PBEsol gives tetragonal Fe7Pt2Co5 (P4/mmm) (at 3 GPa) an average DOS within approximately ±0.4 eV of the Fermi level of 0.847 states/eV per atom, a spin polarisation near the Fermi level of -51.61 % and a largest local spin magnetic moment μ_spin of 2.748 μ_B.
PBEsol predicts that orthorhombic Cr3CP (Cmcm) (spins ferromagnetic) has an average DOS within approximately ±0.4 eV of the Fermi level of 1.014 states/eV per atom, a spin polarisation near the Fermi level of -0.38 % and a largest local spin magnetic moment μ_spin of 0.241 μ_B.
AM05 predicts that monoclinic PtNiSi2 (Pm) (-1.6% biaxial strain in the (001) plane) has an average DOS within approximately ±0.4 eV of the Fermi level of 0.305 states/eV per atom.
r2SCAN gives tetragonal RuMnIr6 (P4/mmm) an average DOS within approximately ±0.4 eV of the Fermi level of 0.821 states/eV per atom and a largest local spin magnetic moment μ_spin of 3.384 μ_B.
PBEsol predicts that TaNb5P6 (Amm2) (-1% biaxial strain in the (100) plane) has an average DOS within approximately ±0.4 eV of the Fermi level of 0.297 states/eV per atom, an energy relative to the unstrained structure of 2.980 meV/atom and a mean in-plane normal stress in the tension-positive convention of -3.026 GPa.
vdW-DF2 predicts that orthorhombic Mg2CoCuN2 (Pmmm) has an average DOS within approximately ±0.4 eV of the Fermi level of 0.326 states/eV per atom and a largest local spin magnetic moment μ_spin of 1.033 μ_B.
PBEsol+SOC gives MnCo3Ga2 (P-3m1) an average DOS within approximately ±0.4 eV of the Fermi level of 0.679 states/eV per atom, a largest local spin magnetic moment μ_spin of 2.891 μ_B and a maximum absolute m_orb over all atomic sites of 0.018 μ_B.
r2SCAN gives trigonal W3TaS2Se4Te2 (P3m1) an average DOS within approximately ±0.4 eV of the Fermi level of 0.277 states/eV per atom.
PBEsol gives orthorhombic MgPd4Zn2Ga (Cmmm) (remark: doubtful: it relaxed to a cell whose proportions differ from the given one's by over 8%) an average DOS within approximately ±0.4 eV of the Fermi level of 0.302 states/eV per atom and a configurational energy (P4/mmm ordering taken as zero) of -0.328 meV/atom.
LDA gives triclinic C4N5S3 (P-1) (at 1 GPa) an average DOS within approximately ±0.4 eV of the Fermi level of 0.172 states/eV per atom.
PBEsol predicts that hexagonal FeWP2 (P63/mmc) (remark: doubtful: the average over energy may be far from the value at the Fermi level itself, and can even change the other way) has an average DOS within approximately ±0.4 eV of the Fermi level of 0.701 states/eV per atom.
PBEsol predicts that rhombohedral W2Pt5Ge3Si5 (R3m) has an average DOS within approximately ±0.4 eV of the Fermi level of 0.568 states/eV per atom.
LDA predicts that InZrN2 (R-3m) has an average DOS within approximately ±0.4 eV of the Fermi level of 0.362 states/eV per atom.
r2SCAN predicts that tetragonal TiVO4 (P-421m) has an average DOS within approximately ±0.4 eV of the Fermi level of 0.348 states/eV per atom, a spin polarisation near the Fermi level of 99.61 % and a largest local spin magnetic moment μ_spin of 1.023 μ_B.
r²SCAN-L predicts that Hf2TaWS8 (P3m1) has an average DOS within approximately ±0.4 eV of the Fermi level of 0.316 states/eV per atom.
rev-vdW-DF2 gives Ta2Mo2S7Te (P3m1) (+1% uniaxial strain along [1-100], other dimensions held) an average DOS within approximately ±0.4 eV of the Fermi level of 0.370 states/eV per atom, an energy relative to the unstrained structure of 1.103 meV/atom and a σ (uniaxial, tension positive) of 1.868 GPa.